Calculated properties

Mo(CO)6 adsorbed on Mo(321) | detailed balance with unit sticking on RPBE//rev-vdW-DF2 (remark: the same calculation in rev-vdW-DF2 missed its lab check on binding energies; some starts fell apart, so it may be short-lived) | log10(k_des/s⁻¹) at 200 °C -6.5 | log10(k_des/s⁻¹) at 300 °C -1.9 | log10(k_des/s⁻¹) at 400 °C 1.3